A two-dimensional crystal of tetradymite-type Bi$_2$Se$_2$Te (2-layer-thick film) was studied in LDA, where its hole mass (harmonic mean over directions) equals 0.271 m_e.
Within LDA, tetragonal F$_4$MgPb in P4/mmm is found to have a hole mass (harmonic mean over directions) of 1.820 m_e.
Within WC, rhombohedral AlGaInO$_6$Sc in R3 (remark: doubtful) is found to have a hole mass (harmonic mean over directions) of 1.910 m_e.
rhombohedral IPZn$_2$ in R3m was studied in PBE+D3(BJ), where its hole mass (harmonic mean over directions) equals 0.231 m_e, its shear modulus (Hill average) equals 12.84 GPa, its Young's modulus (Hill average) equals 34.35 GPa, its elastic constant C11 equals 96.86 GPa and its elastic constant C12 equals 37.97 GPa.
Within r2SCAN+rVV10, a two-dimensional crystal of 2H-SSeW (1L) (remark: doubtful) is found to have a hole mass (harmonic mean over directions) of 0.438 m_e.
orthorhombic LiGaO$_2$ (lithium metagallate) in Pna2$_1$ was studied in PBEsol, where its hole mass (harmonic mean over directions) equals 1.107 m_e.
rhombohedral AlGa$_2$InO$_6$ in R3 was studied in PBE+D3(BJ) (remark: doubtful), where its hole mass (harmonic mean over directions) equals 1.490 m_e.
tetragonal CdNa$_2$SnTe$_4$ in I$\bar{4}$2m was studied in PBEsol (remark: doubtful: the gap is so narrow that the bands may be inverted), where its hole mass (harmonic mean over directions) equals 0.472 m_e.